Computed values

crystal & symmetry & case & functional & remark & result & experiment \\
\hline
Ir(111) slab with a SiF adsorbate layer & - & A = 1.03 nm² & optB88-vdW//rev-vdW-DF2 & - & ΔEf per adsorbate at θ = 1.0 nm⁻² (ref. HF(g), SiH4(g), H2(g)) -3.24 eV; ΔEf per adsorbate at θ = 3.9 nm⁻² (ref. HF(g), SiH4(g), H2(g)) -3.16 eV; ΔEf per adsorbate at θ = 5.8 nm⁻² (ref. HF(g), SiH4(g), H2(g)) -3.08 eV; ΔEf per adsorbate at θ = 7.8 nm⁻² (ref. HF(g), SiH4(g), H2(g)) -2.92 eV; ΔEf per adsorbate at θ = 9.7 nm⁻² (ref. HF(g), SiH4(g), H2(g)) -2.72 eV; ΔEf per adsorbate at θ = 10.7 nm⁻² (ref. HF(g), SiH4(g), H2(g)) -2.52 eV & - \\
amorphous InGaZnO_x (In/Ga/Zn molar ratio 2/1/2) & - & Zn atom (bonded to 6 O; 2.97 Å from the defect) at interstitial H (charge +1; as a hydroxyl; nearest metals Ga at 2.3 Å, Ga at 2.3 Å, Zn at 2.7 Å, In at 2.8 Å and Zn at 3.0 Å) & DFT (r2SCAN) & not checked against measurements; a learned potential made the glass; without the cell's charged background, about 0.2 eV higher per unit of positive charge; with the core hole its sign may differ & initial-state Zn 1s core-level binding energy shift relative to the Zn average in the defect-free film -0.18 eV; Zn 1s binding energy shift without final-state effects, relative to the same atom in the absence of the defect 0.07 eV & - \\
ZrB2 & P6/mmm & Al on Zr's site & DFT (r2SCAN) & not checked against measurements; may not be converged with the cell's size & dissolution energy of Al with elemental bulk Al and Zr as reference states 3.61 eV & - \\
B3 aluminium phosphide & - & Sn incorporated on the Al sublattice (SnAl), charge state +1, free-carrier scattering neglected, defect concentration 1 × 10²⁰ cm⁻³ & r²SCAN + T-matrix and Boltzmann transport & this method missed its lab check on dopants that give free carriers & average inverse relaxation time for phonon-defect scattering at 1 THz (mass term only) 0.48 ns⁻¹; average inverse relaxation time for phonon-defect scattering at 1.5 THz (mass term only) 3.7 ns⁻¹; average inverse relaxation time for phonon-defect scattering at 2 THz (mass term only) 25 ns⁻¹; average inverse relaxation time for phonon-defect scattering at 3 THz (mass term only) 220 ns⁻¹; average inverse relaxation time for phonon-defect scattering at 4 THz (mass term only) 74 ns⁻¹; average inverse relaxation time for phonon-defect scattering at 6 THz (mass term only) 57 ns⁻¹ & - \\
the reaction chain-C6* → CCCC* + C2* on Mo(110) & - & chain-C6: a chain of bare carbon atoms & harmonic transition-state theory on rev-vdW-DF2 & this method missed its lab check on barriers & 200 °C forward rate constant, log10(k/s⁻¹) 6.9; 300 °C forward rate constant, log10(k/s⁻¹) 8.0; 400 °C forward rate constant, log10(k/s⁻¹) 8.9; log10 of the reverse rate coefficient in s⁻¹ per surface site at 300 °C, for unit coverages of the reacting species 0.1 & - \\
wurtzite GaN with Zn on 4.17% of the cation sites and Ge on 4.17% of the cation sites & - & stress-free, one quasi-random Ga44Zn2Ge2N48 cell & DFT (PBEsol) & not checked against measurements & √(C33^D/ρ) 7.92 km/s & - \\
nickel disilicide & Fm-3m & (111) surface plane, outer planes as cut: Si/Si/Ni/Si at depths of 0.0/1.6/2.4/3.1 Å & RPBE//rev-vdW-DF2 & not checked against measurements & electron work function 5.01 eV & NiSi2 (Fm-3m): work function 5.03 eV \\
aluminum nitride & - & vacancy–vacancy complex (VN–VAl), charge -1, spin 1/2, about Cs symmetry, nucleus: N with 4 Al at 1.85 to 1.91 Å, 1.85 Å from the atom with the most spin, mean of 2 alike, the higher in isotropic coupling's size of 2 such & r²SCAN on HSE06 geometries & - & ¹⁴N nuclear quadrupole coupling constant 0.34 MHz; site spin magnetisation (Voronoi-cell integration) 0.036 electrons & - \\
amorphous indium gallium zinc oxide (In:Ga:Zn = 1:4:1 in atomic ratio) with interstitial hydrogen & - & averaged over O sites coordinated by 1 In, 1 Ga and 1 Zn & DFT (r2SCAN) & a learned potential made the glass; not checked against measurements & energy relative to the mean O site, charge state +1 -0.26 eV & - \\
two-atom system of uncharged Co and Tc in free space & - & pair energy minus the sum of the isolated-atom energies, lowest state found & scalar-relativistic LDA & not checked against measurements & V(r = 0.6 Å) 993.9 eV; V(r = 0.7 Å) 530.3 eV; V(r = 0.8 Å) 294.4 eV; V(r = 0.9 Å) 169.3 eV; V(r = 1 Å) 98.56 eV; V(r = 1.1 Å) 56.40 eV & - \\
crystalline InP (F-43m) containing 6.25 Mg_In impurities per hundred In sites (1.2×10²¹ cm⁻³) & - & regular array of uncharged dopant atoms, r2SCAN+rVV10-optimized cell of the undoped host, spin-orbit effects omitted & TASK on r²SCAN geometries & not checked against measurements & energy difference between the valence band edge and the Fermi level (Ev − EF) 0.263 eV; E_CBM − EF 2.202 eV & - \\
Co(0001) slab with a NH3 adsorbate layer & - & A = 0.85 nm² & harmonic free energies on r²SCAN+rVV10//rev-vdW-DF2 & not checked against measurements; rough, and ignores reactions & equilibrium adsorbate coverage at 200 °C, p(NH3) = 10 Pa 0.0 per nm²; equilibrium adsorbate coverage at 300 °C, p(NH3) = 10 Pa 0.0 per nm²; equilibrium adsorbate coverage at 400 °C, p(NH3) = 10 Pa 0.0 per nm² & - \\
the aqueous equilibrium [Mn(C2H3N3)(H2O)5]²⁺ ⇌ [Mn(C2H2N3)(H2O)5]⁺ + H⁺ & - & ligand, in any protonation state: 1,2,4-triazole & PBE0-D3(BJ)/SMD//B3LYP-D4 with 12 explicit outer waters & the same calculation in ωB97M-V/SMD missed its lab check; the method's mean absolute error on like measurements is 2.2 log units & −log Ka at 25 °C 7.6 & - \\
the gas-phase reaction AsCl2(SH) → AsCl2 + SH & - & - & a collision-limit estimate on r²SCAN-D4//PBE0-D3(BJ) & not checked against measurements & upper limit of log10 k∞ (k∞ in s⁻¹) at 200 °C -9.2; upper limit of log10 k∞ (k∞ in s⁻¹) at 300 °C -4.6; upper limit of log10 k∞ (k∞ in s⁻¹) at 400 °C -1.4 & - \\
surface reaction Ta(N(CH3)2)(NH)(ads) → Ta(NH)(ads) + N(CH3)2(ads) on N-terminated ε-TaN(10-11) & - & - & harmonic transition-state theory on r²SCAN+rVV10//rev-vdW-DF2 & the same calculation in rev-vdW-DF2 missed its lab check on barriers & 200 °C forward rate constant, log10(k/s⁻¹) 4.0; 300 °C forward rate constant, log10(k/s⁻¹) 5.6; 400 °C forward rate constant, log10(k/s⁻¹) 6.8; log10 of the reverse rate coefficient in s⁻¹ per surface site at 300 °C, for unit coverages of the reacting species 7.3 & - \\
a free-standing (011) film of 5 cation layers cut from polar orthorhombic (Pca21) ZrO2 & - & polar axis c, bare & r²SCAN+rVV10 & not checked against measurements; it may have no barrier to the lower form; only metastable & effective coordination number (ECoN) of cation layer 1 from the positive polar face 5.3; effective coordination number (ECoN) of cation layer 2 from the positive polar face 6.7; effective coordination number (ECoN) of cation layer 3 from the positive polar face 6.3; effective coordination number (ECoN) of cation layer 4 from the positive polar face 6.3; effective coordination number (ECoN) of cation layer 5 from the positive polar face 5.3 & - \\
gaseous Y(tBu)Cl2⁻ & - & doublet, anion of: (tert-butyl)dichloroyttrium & ωB97X-D3(BJ) & - & energy of zero-point vibrations 3.280 eV & - \\
the reactant complex of the gas-phase reaction Si(CH3)3(OCH3) + Si(O)(OSiH3)3 → Si(CH2)(CH3)2(OCH3) + Si(OH)(OSiH3)3 & - & doublet; second reactant: a molecular model of a non-bridging oxygen, which is an Si-O radical; surface modeled: silica & ωB97X-D3(BJ) & - & interatomic distance R(C-H) for the bond cleaved during the reaction 1.10 Å; carbon-hydrogen bond order from Mayer analysis for the bond that the reaction breaks 0.91; distance between the O and H atoms that become bonded in the reaction 2.61 Å; Mayer bond order for the oxygen–hydrogen bond established in the course of the reaction 0.00 & - \\
wurtzite GaN & P63mc & Li on Ga's site next to interstitial F, in its lowest form at each charge & hybrid DFT (HSE06) & the pair may not be bound; not checked against measurements & triple acceptor level (2−/3−) above Ev 2.38 eV; dε(-2/-3)/dP, referenced to the VBM 9 meV/GPa; ∂(E_CBM − ε(-2/-3))/∂P 29 meV/GPa & - \\
amorphous In-Ga-Zn oxide (In:Ga:Zn = 10:1:1) & - & O atom (bonded to 3 In and 1 Zn; 2.83 Å from the defect) at an O vacancy (charge +2; the missing O was bonded to 2 In and 1 Zn; nearest metals In at 2.1 Å, Zn at 2.2 Å, In at 2.6 Å, In at 3.3 Å and In at 3.4 Å) & DFT (r2SCAN) & such values missed their lab check; a learned potential made the glass & ¹⁷O QCC (C_Q) 1.57 MHz; asymmetry parameter of the nuclear quadrupole interaction 0.26 & - \\
4H-SiC & P63mc & Cl on C's site next to interstitial O, 4H polytype, charge 0, spin 1/2, on the quasi-cubic site of C, about Cs symmetry, nucleus: Si with 3 C at 1.85 Å, 1 Cl at 2.21 Å and 2 Si at 2.59 Å, with the most spin & PBEsol on HSE06 geometries & the isotropic part lacks core polarization & isotropic HFCC of ²⁹Si -147 MHz; anisotropic ²⁹Si hyperfine constant b (A∥ = a + 2b) -38.3 MHz & - \\
La+Ta co-substituted Hf0.5Zr0.5O2 with the tetragonal P42/nmc structure (cation-site fractions: 12.5% La, 12.5% Ta) & - & zero pressure, one Hf12Zr12La4Ta4O64 SQS & DFT (PBEsol) & the same calculation in r2SCAN+rVV10 missed its lab check; the polar phase is strongly distorted; the tetragonal cell is distorted, and is tetragonal only on average & energy relative to the polar o-phase (Pca2_1) -30.1 meV per formula unit & - \\
bare Ru(0001) & - & N atom (bonded to 2 C and Sn, and to Ru of the surface; one of 2 alike) of intact adsorbed Sn(NMe2)4, coverage 0.99 per nm² & r²SCAN on r²SCAN+rVV10 geometries & partly dissociated, with a bond stretched by over 18%; at best metastable, as a reacted form is lower & ground-state q_Bader(N) -1.16 e; Bader atomic charge q(N) in the core-hole final state, hole charge counted -1.17 e; number of electrons gained by the adsorbate on core-hole formation from Bader analysis, which overestimates the charge transfer 0.72 & - \\
gas-phase dissociative ionization e⁻ + SiH3(OPh) → SiH2(OPh) + H⁺ + 2 e⁻ & - & - & CCSD(T)//ωB97X-D3(BJ) & not checked against measurements & 0 K thermochemical limit for the reaction 17.55 eV & - \\